compound; system; method; remark; reverse activation barrier from the separately adsorbed products [eV]
the reaction Mo(CO)2* → Mo(CO)* + CO* on Mo(321) precovered with 10.8 N per nm²; 1.11 nm² cell; optB88-vdW//rev-vdW-DF2; "the same calculation in rev-vdW-DF2 missed its lab check on clean surfaces' barriers; the surface itself rearranges; the layer rearranges into a lower form than its reference; the layer has a lower arrangement that the search missed; the layer rearranges into a higher form than its reference, and a lower one may exist; the search may have missed a lower arrangement of the layer; only an estimate, as no saddle converged"; 1.25